Simulation summary

Within hybrid DFT (HSE06), the Sn₁₂CuAu₆ (112̄0) surface [R3̄] (t_film = 12.1 Å) is found to have a vacuum work function of 4.13 eV.
the AlRuZr (101̄0) surface [P6̄2m] (t_film = 21.0 Å) was studied in DFT (PBEsol), where its vacuum work function equals 4.01 eV.
the Pt₂Rh (001) surface [I4₁/amd] (t_film = 17.4 Å) was studied in HISS, where its vacuum work function equals 5.66 eV.
the AlLuSi (110) surface [Cmcm] (t_film = 14.7 Å) was studied in optB88-vdW, where its vacuum work function equals 4.05 eV.
Within DFT (PBEsol), the (100) surface of TiIr2Ga [I4/mmm] (8.1 Å film) is found to have a vacuum work function of 4.59 eV.
Within HISS, the (100) surface of Pd2Al [I4/mmm] (13.2 Å film) is found to have a vacuum work function of 4.27 eV.
Within DFT (r2SCAN), the (110) surface of Sc3PtNi2 [P4/mmm] (9.0 Å film) is found to have a vacuum work function of 3.57 eV.
Within DFT (r2SCAN), a (100)-oriented film of CuPd₂Ca₂ (thickness: approx. 7 Å, indexing: ordered cell) is found to have a vacuum work function of 3.30 eV.
Within DFT (PBEsol), the Al₂Cu₄Y (101) surface [I4/mmm] (t_film = 7.9 Å) is found to have a vacuum work function of 4.79 eV.
the Ir₅VNb₄ (101) surface [P4/mmm] (t_film = 11.2 Å) was studied in DFT (LDA), where its vacuum work function equals 4.02 eV.
S-site P (PS) (site 1 of 3) in a sheet of Zr₂S₃Se (site fraction 1/18) was studied in optPBE-vdW, where its vacuum work function equals 6.47 eV.
The (11-20) surface of Ba2Zn2SiSn [P-6m2] (6.7 Å film) was studied in DFT (r2SCAN), where its vacuum work function equals 3.29 eV.
Within hybrid DFT (HSE06), the IrGe (110) surface [Pnma] (t_film = 9.0 Å) is found to have a vacuum work function of 4.68 eV.
Within v2-sregTM, the (010) surface of BaPd2Al [Pmmn] (10.4 Å film) is found to have a vacuum work function of 3.59 eV.
the Al₂GaCu₅ (100) surface [I4/mmm] (t_film = 6.3 Å) was studied in DFT (PBEsol), where its vacuum work function equals 4.66 eV.
Within hybrid DFT (HSE06), the ZnPdNbTi (110) surface [P4mm] (t_film = 7.9 Å) is found to have a vacuum work function of 4.07 eV.
Within DFT (PBEsol), the AlAgYCa (110) surface [F4̄3m] (t_film = 10.2 Å) is found to have a vacuum work function of 3.28 eV.
Within DFT (r2SCAN), the ZnNiIrTa (100) surface [I4̄m2] (t_film = 5.8 Å) is found to have a vacuum work function of 4.66 eV.
the Ni₄PdCo₂ (112̄0) surface [R3̄m] (t_film = 6.3 Å) was studied in DFT (r2SCAN), where its vacuum work function equals 4.43 eV.
Within AM05, the (10-10) surface of NbV5 [P-3m1] (14.8 Å film) is found to have a vacuum work function of 3.27 eV.
Within DFT (PBEsol), the SnAg₃Ba (100) surface [I4mm] (t_film = 9.9 Å) is found to have a vacuum work function of 3.61 eV.
Within hybrid DFT (HSE06), the InAg₂Au₃ (001) surface [P2/m] (t_film = 6.4 Å) (remark: doubtful: the k-mesh, or the interpolation on it, may be too coarse) is found to have a vacuum work function of 4.41 eV.
Within hybrid DFT (HSE06), a (101̄0)-oriented film of SrBa (ca. 11 Å thick, outermost barium exchanged for calcium) is found to have a vacuum work function of 2.63 eV.
the Au₂Pd₂V (110) surface [I4/mmm] (t_film = 5.9 Å) was studied in DFT (PBEsol), where its vacuum work function equals 5.01 eV.